Simulation summary

Compound & Space group & Case & Functional & Remark & Result \\
\hline
ZrSn₄S₁₀ & - & point defect P_S (site 2 of 5) in a sheet, 1 in 20 & DFT (PBEsol) & doubtful & WF 6.45 eV \\
KCdBiCl₆ & P312, no. 149 & - & MACE-MPA-0 (machine-learned potential) & - & bulk elastic modulus 12 GPa \\
FePt₄Pd₄(100) surface & I4/mmm, no. 139 & 8.2 Å film & vdW-DF-cx & - & magnetization M 0.62 μB per atom \\
CaRhSi(100) surface & P4/nmm, no. 129 & 8.2 Å film & r2SCAN meta-GGA & - & surface energy γ 1.21 J/m2 \\